Computed values

| Compound | Case | Theory | Remark | Result |
|---|---|---|---|---|
| a-Ga-Zn-O (cation ratio Ga:Zn = 2:1) | Ga atom (bonded to 4 O and 1 H; to 5 O without the defect; 1.79 Å from the defect) at an O vacancy holding one H (charge +1; as H on metal; the missing O was bonded to 2 Ga and 2 Zn; nearest metals Zn at 1.9 Å, Ga at 1.9 Å, Zn at 2.4 Å, Ga at 2.4 Å and Zn at 3.4 Å) | LAK on r2SCAN geometries | such values missed their lab check; a learned potential made the glass | ⁷¹Ga C_Q -20.5 MHz |
| amorphous Ga-Zn oxide (Ga:Zn = 1:1) | Ga atom (bonded to 4 O; 2.73 Å from the defect) at interstitial H (charge -1; as H on metal; nearest metals Ga at 1.5 Å, Zn at 2.1 Å, Ga at 2.7 Å, Zn at 2.9 Å and Ga at 3.1 Å) | LAK on r2SCAN geometries | such values missed their lab check; a learned potential made the glass; usually not the lowest form at this charge | ⁷¹Ga C_Q -11.4 MHz |
| a-In-Ga-O (cation ratio In:Ga = 1:5) | Ga atom (bonded to 5 O; 2.70 Å from the defect) at interstitial H (charge +1; as a hydroxyl; nearest metals Ga at 2.3 Å, Ga at 2.5 Å, Ga at 2.5 Å, Ga at 2.7 Å and Ga at 3.2 Å) | HSE06 on r2SCAN geometries | such values missed their lab check; a learned potential made the glass | ⁷¹Ga C_Q -14.6 MHz |
| amorphous 1:3:2 indium-gallium-zinc oxide | Ga atom (bonded to 4 O; 3.96 Å from the defect) at an O vacancy (charge +2; the missing O was bonded to 1 In and 2 Ga; nearest metals Ga at 2.4 Å, In at 2.5 Å, Ga at 2.5 Å, Zn at 2.9 Å and Zn at 3.3 Å) | LAK on r2SCAN geometries | such values missed their lab check; a learned potential made the glass; the sign means little, as η is near 1 | ⁷¹Ga C_Q -19.9 MHz |
| amorphous 1:4:1 indium-gallium-zinc oxide | Ga atom (bonded to 5 O; to 6 O without the defect; 3.79 Å from the defect) at an O vacancy holding one H (charge +1; as H on metal; the missing O was bonded to 1 In, 1 Ga and 1 Zn; nearest metals Ga at 1.9 Å, In at 2.2 Å, Zn at 2.2 Å, Ga at 3.4 Å and Ga at 3.6 Å) | HSE06 on r2SCAN geometries | such values missed their lab check; a learned potential made the glass | ⁷¹Ga C_Q -21.2 MHz |
| amorphous 1:2:1 indium-gallium-zinc oxide | Ga atom (bonded to 4 O at 1.85 to 1.91 Å) (the higher in coupling of 2 such), pristine, quenched model 5 | r2SCAN with semicore states | such values missed their lab check; a learned potential made the glass | ⁷¹Ga C_Q 24.2 MHz |
| a-Ga-Zn-O (cation ratio Ga:Zn = 5:1) | Ga atom (with a share of the trapped electrons; neighbours O at 1.87, 1.97 and 2.02 Å; nearest metal Ga at 2.54 Å; 1.78 Å from the defect) at an O vacancy holding one H (charge -1; as H on metal; the missing O was bonded to 2 Ga and 1 Zn; nearest metals Ga at 1.4 Å, Ga at 1.8 Å, Zn at 2.8 Å, Ga at 3.2 Å and Ga at 3.3 Å) | r2SCAN | such values missed their lab check; a learned potential made the glass; metals trap two of the electrons; the sign means little, as η is near 1 | ⁷¹Ga C_Q -23.9 MHz; asymmetry parameter of the nuclear quadrupole interaction 0.90 |
| amorphous-phase Ga2O3 | Ga atom (bonded to 4 O; 3.80 Å from the defect) (the lower in coupling of 2 such) at interstitial H (charge +1; as a hydroxyl; nearest metals Ga at 2.4 Å, Ga at 2.4 Å, Ga at 2.5 Å, Ga at 2.5 Å and Ga at 2.6 Å) | HSE06 on r2SCAN geometries | such values missed their lab check; a learned potential made the glass | ⁷¹Ga C_Q 14.4 MHz |
| amorphous 2:3:1 indium-gallium-zinc oxide | Ga atom (bonded to 5 O; 3.77 Å from the defect) at an O vacancy holding one H (charge +1; as H on metal; the missing O was bonded to 1 In and 2 Ga; nearest metals Ga at 1.8 Å, In at 2.2 Å, Ga at 2.5 Å, Ga at 3.4 Å and Ga at 3.8 Å) | r2SCAN | such values missed their lab check; a learned potential made the glass | ⁷¹Ga C_Q -35.0 MHz; asymmetry parameter of the nuclear quadrupole interaction 0.58 |
| a-Ga-Zn-O (cation ratio Ga:Zn = 1:2) | Ga atom (bonded to 4 O; 3.43 Å from the defect) at an O vacancy (charge 0; the missing O was bonded to 4 Zn; nearest metals Zn at 1.7 Å, Zn at 1.8 Å, Zn at 2.0 Å, Zn at 3.1 Å and Zn at 3.3 Å) | HSE06 on r2SCAN geometries | such values missed their lab check; a learned potential made the glass | ⁷¹Ga C_Q -13.5 MHz |
| a-In-Ga-O (cation ratio In:Ga = 1:2) | Ga atom (bonded to 4 O at 1.87 to 1.91 Å), pristine, quenched model 5 | LAK on r2SCAN geometries | such values missed their lab check; a learned potential made the glass | ⁷¹Ga C_Q 12.2 MHz |
| amorphous In-Ga-Zn oxide (In:Ga:Zn = 3:2:1) | Ga atom (bonded to 5 O; to 4 O without the defect; 3.93 Å from the defect) at an O vacancy (charge 0; the missing O was bonded to 3 In and 1 Ga; nearest metals In at 1.9 Å, In at 2.1 Å, In at 2.4 Å, Ga at 2.4 Å and Ga at 3.7 Å) | LAK on r2SCAN geometries | such values missed their lab check; a learned potential made the glass; it may ionize in a larger cell | ⁷¹Ga C_Q -7.9 MHz |